rhombohedral ordered Hg0.2Zn0.8S (R3m)
functional: PBEsol
mean atomic volume: 20 Å³/atom

Ge2Si3 (R-3m)
functional: HSE06
calculated lowest direct bandgap: 1.566 eV

rhombohedral silver titanium sulfide AgTiS2 (R3m)
functional: PBE
formation energy per atom: -0.8 eV per atom

monoclinic ZrSi2O6 (C2), with the lattice vectors of GeSi2O6
functional: HSE06
calculated lowest direct bandgap: 7.102 eV

baddeleyite-type TiO2 (P21/c), -1% biaxial strain in the (010) plane
functional: PBEsol
strain energy per atom: 2.208 meV per atom
mean in-plane stress (negative in compression): -3.052 GPa

hexagonal ordered AgGa0.5Al0.5O2 (P-6m2), ε_biax = -1.6% in the (10-10) plane
functional: PBE
mean atomic volume: 12 Å³/atom

CuAl5 (P-3m1), -4.5% uniaxial strain along [0001]
functional: r2SCAN
mean atomic volume: 15 Å³/atom

ordered Hf0.5Zr0.25Ti0.25NBr, sheet, ε_biax = +2.25% in plane
functional: r2SCAN
strain energy per atom: 13.57 meV per atom
mean normal membrane stress (tension positive): 4.015 N/m